[BEEF-vdW] cobalt pyrovanadate [No. 12], (1 1 0) surface plane, 9.8 Å thick film: work function Φ = 6.38 eV
[optB88-vdW] cesium magnesium hydride CsMgH3 [No. 166], Na atom occupying a Mg lattice site (site 1 of 2), Na doping level: 16.7% (remark: doubtful: the moment doesn't fit the electron count, so bands are partly filled on this k-mesh): net spin magnetic moment per cell = 0.691 μB, maximum local spin moment = 0.062 μB
[DFT-PBEsol] Fe5GaAl2 [I4/mmm], neutral Al-on-Ga antisite, 32-atom cell: mean radial displacement of the defect's first coordination shell (positive outward) = 0.008 Å, largest displacement of a host atom = 0.026 Å
[DFT-r2SCAN] ruthenium nickel germanide RuNiGe4 [No. 69], neutral Ge vacancy, 24-site supercell: DOS near EF (about ±0.4 eV) = 0.404 states/eV per atom
[TASK] KTaO3 [Pm-3m]: median energy of optical transitions = 8.165 eV
[SOGGA] Hf-Zr-Rh compound Hf4ZrRh [No. 123], Y atom occupying a Hf lattice site (12-fold site), Y doping level: 25%: DOS near EF (about ±0.4 eV) = 1.305 states/eV per atom
[HSEsol] Ba-Pd-Ag-In compound BaPdAg2In4 [No. 166], (10-10) surface plane, 5.4 Å thick film: DOS near EF (about ±0.2 eV) = 0.369 states/eV per atom
[DFT-r2SCAN] scandium(III) telluride [No. 71], (0 1 0) surface plane, 11.5 Å thick film: conduction band minimum below the vacuum level = 4.46 eV